Computed values

tetragonal WGeSi [I4mm] by r2SCAN+rVV10 => electronic DOS in a window of about ±0.2 eV centered on the Fermi energy 0.121 states/eV per atom
Cu2Co3Ni3 [P-4m2] by EAM (force field) => K0 167 GPa